Task: estimate the derived from the study of a defect (r2SCAN, against HSE06's band edges), and from the study of self-trapping (r2SCAN, with the carrier's self-interaction removed) result for interstitial H in CaGa2O4 in P21/c.
Answer: energy to replace an electron hole with H⁺ -1.02 eV

Q: What does derived from the study of a defect (r2SCAN, against HSE06's band edges), and from the study of self-trapping (r2SCAN, with the carrier's self-interaction removed) give for interstitial H in Nd2Be2O5 in C2/c?
A: The energy to replace an electron hole with H⁺ is -1.26 eV.

Task: estimate the derived from the study of a defect (r2SCAN, against HSE06's band edges), and from the study of self-trapping (r2SCAN, with the carrier's self-interaction removed) result for RbGa₃O₅ in R-3c.
Answer: energy to replace an electron hole with H⁺ -1.30 eV

Q: What does derived from the study of a defect (r2SCAN, against HSE06's band edges), and from the study of self-trapping (r2SCAN, with the carrier's self-interaction removed) give for SrTi₃O₇ in P2₁/m?
A: The energy to replace an electron hole with H⁺ is -1.60 eV.

Q: What does derived from the study of a defect (r2SCAN, against HSE06's band edges), and from the study of self-trapping (r2SCAN, with the carrier's self-interaction removed) give for ScGa3O6 in Cm?
A: The energy to replace an electron hole with H⁺ is -1.46 eV.

Q: What does derived from the study of a defect (r2SCAN, against HSE06's band edges), and from the study of self-trapping (r2SCAN, with the carrier's self-interaction removed) give for Sr₃SiO₅ in P4/ncc?
A: The energy to replace an electron hole with H⁺ is -1.01 eV.

Q: What does derived from the study of a defect (r2SCAN, against HSE06's band edges), and from the study of self-trapping (r2SCAN, with the carrier's self-interaction removed) give for Pr₃ErO₆ in R-3?
A: The energy to replace an electron hole with H⁺ is -1.37 eV.

Task: estimate the derived from the study of a defect (r2SCAN, against HSE06's band edges), and from the study of self-trapping (r2SCAN, with the carrier's self-interaction removed) result for Hᵢ in La₃ScO₆ in R-3.
Answer: energy to replace an electron hole with H⁺ -1.42 eV

Task: estimate the derived from the study of a defect (r2SCAN, against HSE06's band edges), and from the study of self-trapping (r2SCAN, with the carrier's self-interaction removed) result for orthorhombic CaHfO3 in Pnma.
Answer: energy to replace an electron hole with H⁺ -1.29 eV

Task: estimate the derived from the study of a defect (r2SCAN, against HSE06's band edges), and from the study of self-trapping (r2SCAN, with the carrier's self-interaction removed) result for tetragonal Zn₂TiO₄.
Answer: energy to replace an electron hole with H⁺ -1.15 eV

Task: estimate the derived from the study of a defect (r2SCAN, against HSE06's band edges), and from the study of self-trapping (r2SCAN, with the carrier's self-interaction removed) result for Mg₂Sc₂O₅ in Cmcm.
Answer: energy to replace an electron hole with H⁺ -1.31 eV

Q: What does derived from the study of a defect (r2SCAN, against HSE06's band edges), and from the study of self-trapping (r2SCAN, with the carrier's self-interaction removed) give for hexagonal ErGaO₃?
A: The energy to replace an electron hole with H⁺ is -0.96 eV.

Q: What does derived from the study of a defect (r2SCAN, against HSE06's band edges), and from the study of self-trapping (r2SCAN, with the carrier's self-interaction removed) give for BaGe₃O₇ in P2₁?
A: The energy to replace an electron hole with H⁺ is -1.72 eV.

Q: What does derived from the study of a defect (r2SCAN, against HSE06's band edges), and from the study of self-trapping (r2SCAN, with the carrier's self-interaction removed) give for ordered Hf₀.₅Ti₀.₅O₂ in C2/c?
A: The energy to replace an electron hole with H⁺ is -1.54 eV.

Q: What does derived from the study of a defect (r2SCAN, against HSE06's band edges), and from the study of self-trapping (r2SCAN, with the carrier's self-interaction removed) give for triclinic CaGe₂O₅?
A: The energy to replace an electron hole with H⁺ is -1.17 eV.

Q: What does derived from the study of a defect (r2SCAN, against HSE06's band edges), and from the study of self-trapping (r2SCAN, with the carrier's self-interaction removed) give for interstitial H in BaSiO3 in P212121?
A: The energy to replace an electron hole with H⁺ is -1.28 eV.

Task: estimate the derived from the study of a defect (r2SCAN, against HSE06's band edges), and from the study of self-trapping (r2SCAN, with the carrier's self-interaction removed) result for interstitial H in Ca2Sc2O5 in Pbam.
Answer: energy to replace an electron hole with H⁺ -1.29 eV

Task: estimate the derived from the study of a defect (r2SCAN, against HSE06's band edges), and from the study of self-trapping (r2SCAN, with the carrier's self-interaction removed) result for CaTa₂O₆ in Pbcn.
Answer: energy to replace an electron hole with H⁺ -1.78 eV

Q: What does derived from the study of a defect (r2SCAN, against HSE06's band edges), and from the study of self-trapping (r2SCAN, with the carrier's self-interaction removed) give for Ca2Ta2O7 in P21?
A: The energy to replace an electron hole with H⁺ is -1.41 eV.

Q: What does derived from the study of a defect (r2SCAN, against HSE06's band edges), and from the study of self-trapping (r2SCAN, with the carrier's self-interaction removed) give for Hᵢ in Sc₃O₄F in Cc?
A: The energy to replace an electron hole with H⁺ is -1.42 eV.

Q: What does derived from the study of a defect (r2SCAN, against HSE06's band edges), and from the study of self-trapping (r2SCAN, with the carrier's self-interaction removed) give for tetragonal LaVO₄ in I4₁/amd?
A: The energy to replace an electron hole with H⁺ is -1.76 eV.

Task: estimate the derived from the study of a defect (r2SCAN, against HSE06's band edges), and from the study of self-trapping (r2SCAN, with the carrier's self-interaction removed) result for LiGa2Al3O8 in P4332.
Answer: energy to replace an electron hole with H⁺ -1.03 eV

Q: What does derived from the study of a defect (r2SCAN, against HSE06's band edges), and from the study of self-trapping (r2SCAN, with the carrier's self-interaction removed) give for Mg2TiO4 in P4122?
A: The energy to replace an electron hole with H⁺ is -1.23 eV.

Task: estimate the derived from the study of a defect (r2SCAN, against HSE06's band edges), and from the study of self-trapping (r2SCAN, with the carrier's self-interaction removed) result for Ga₂Ge₂O₇ in P2₁/c.
Answer: energy to replace an electron hole with H⁺ -1.71 eV

Task: estimate the derived from the study of a defect (r2SCAN, against HSE06's band edges), and from the study of self-trapping (r2SCAN, with the carrier's self-interaction removed) result for Hf₂WO₆F₂ in Cmm2.
Answer: energy to replace an electron hole with H⁺ -1.42 eV

Task: estimate the derived from the study of a defect (r2SCAN, against HSE06's band edges), and from the study of self-trapping (r2SCAN, with the carrier's self-interaction removed) result for SrLaGaO₄ in Cmcm.
Answer: energy to replace an electron hole with H⁺ -1.09 eV

Q: What does derived from the study of a defect (r2SCAN, against HSE06's band edges), and from the study of self-trapping (r2SCAN, with the carrier's self-interaction removed) give for BaSi4O9 in P-6c2?
A: The energy to replace an electron hole with H⁺ is -0.88 eV.

Task: estimate the derived from the study of a defect (r2SCAN, against HSE06's band edges), and from the study of self-trapping (r2SCAN, with the carrier's self-interaction removed) result for SrGeO₃ in P-1.
Answer: energy to replace an electron hole with H⁺ -1.88 eV

Task: estimate the derived from the study of a defect (r2SCAN, against HSE06's band edges), and from the study of self-trapping (r2SCAN, with the carrier's self-interaction removed) result for interstitial H in Sr2BiVO6 in Cmc21.
Answer: energy to replace an electron hole with H⁺ -0.74 eV

Task: estimate the derived from the study of a defect (r2SCAN, against HSE06's band edges), and from the study of self-trapping (r2SCAN, with the carrier's self-interaction removed) result for YB3O6 in Ibam.
Answer: energy to replace an electron hole with H⁺ -1.01 eV

Task: estimate the derived from the study of a defect (r2SCAN, against HSE06's band edges), and from the study of self-trapping (r2SCAN, with the carrier's self-interaction removed) result for Ba2TiO4 in P21/c.
Answer: energy to replace an electron hole with H⁺ -1.44 eV

Task: estimate the derived from the study of a defect (r2SCAN, against HSE06's band edges), and from the study of self-trapping (r2SCAN, with the carrier's self-interaction removed) result for Al₂Ge₂O₇ in C2/c.
Answer: energy to replace an electron hole with H⁺ -1.29 eV